Crystal	System	Method	Remark	Result
2H polytype of WSe2 (P63/mmc) with titanium replacing 12.5% of the tungsten (2.0×10²¹ dopant atoms per cm³)	bulk layered crystal, periodic array of neutral dopants, at the undoped r2SCAN+rVV10 lattice, no spin-orbit coupling	HSE06 on r²SCAN+rVV10 geometries	not checked against measurements; the valence band edge is ill-defined	calculated centre of gravity of the impurity band in the band gap above the top of the valence band 0.17 eV; calculated lowest energy of the dopant-induced band in the gap, referenced to the top of the valence band 0.06 eV; calculated in-gap impurity band maximum above the valence band edge 0.53 eV; proportion of in-gap impurity band states occupied by electrons 0.0 %; weight of the in-gap impurity states on the Ti site 19 %; degree of localisation of the in-gap impurity band on the atoms neighbouring Ti 17 %
As-substituted ZnO (P63mc, Zn-site dopant fraction 2.78%, dopant concentration 1.2×10²¹ cm⁻³)	periodic array of neutral dopants, at the undoped r2SCAN lattice, site symmetry m, no spin-orbit coupling	HSE06 on r²SCAN geometries	not checked against measurements; another form is close in energy, and other methods may prefer it	calculated centre of gravity of the impurity band in the band gap above the top of the valence band 0.59 eV; calculated lowest energy of the dopant-induced band in the gap, referenced to the top of the valence band 0.38 eV; calculated in-gap impurity band maximum above the valence band edge 0.70 eV; proportion of in-gap impurity band states occupied by electrons 100 %; weight of the in-gap impurity states on the As site 16 %; degree of localisation of the in-gap impurity band on the atoms neighbouring As 64 %
crystalline InGaZnO4 (R3m) at a substitutional P doping level of 1.4×10²¹/cm³ (In-site fraction 11.1%)	crystal with Ga and Zn in separate layers, periodic array of neutral dopants, at the undoped r2SCAN lattice, site symmetry m, no spin-orbit coupling	TASK on r²SCAN geometries	not checked against measurements; another form is close in energy, and other methods may prefer it	calculated centre of gravity of the impurity band in the band gap above the top of the valence band 1.27 eV; calculated lowest energy of the dopant-induced band in the gap, referenced to the top of the valence band 1.11 eV; calculated in-gap impurity band maximum above the valence band edge 1.32 eV; proportion of in-gap impurity band states occupied by electrons 100 %; weight of the in-gap impurity states on the P site 35 %; degree of localisation of the in-gap impurity band on the atoms neighbouring P 52 %
heavily doped Si (Fd-3m) with S substituting for 0.781% of the host atoms (3.9×10²⁰ cm⁻³)	periodic array of neutral dopants, at the undoped r2SCAN lattice, no spin-orbit coupling	HSE06 on r²SCAN geometries	not checked against measurements; its carriers are neither clearly free nor bound	calculated centre of gravity of the impurity band in the band gap above the top of the valence band 0.93 eV; calculated lowest energy of the dopant-induced band in the gap, referenced to the top of the valence band 0.63 eV; calculated in-gap impurity band maximum above the valence band edge 1.01 eV; proportion of in-gap impurity band states occupied by electrons 97 %; weight of the in-gap impurity states on the S site 13 %; degree of localisation of the in-gap impurity band on the atoms neighbouring S 33 %
3C-SiC (F-43m) with S on 3.12% of the Si sites (1.5×10²¹ cm⁻³)	periodic array of neutral dopants, at the undoped r2SCAN lattice, site symmetry 3m, no spin-orbit coupling	TASK on r²SCAN geometries	not checked against measurements	calculated centre of gravity of the impurity band in the band gap above the top of the valence band 1.34 eV; calculated lowest energy of the dopant-induced band in the gap, referenced to the top of the valence band 0.96 eV; calculated in-gap impurity band maximum above the valence band edge 1.48 eV; proportion of in-gap impurity band states occupied by electrons 100 %; weight of the in-gap impurity states on the S site 25 %; degree of localisation of the in-gap impurity band on the atoms neighbouring S 37 %